Calculated properties

We ran DD-PBE0 on HSE06 geometries on P on N's site next to interstitial Be in wurtzite GaN [P63mc] (charge +1, spin 1/2, about Cs symmetry, nucleus: Ga with 4 N at 1.93 to 1.94 Å, 4.57 Å from the atom with the most spin) (remark: this charge is never the stable one) and found that its ⁶⁹Ga quadrupole coupling constant is -4.30 MHz and its net spin within the atom's Voronoi cell is 0.008 electrons.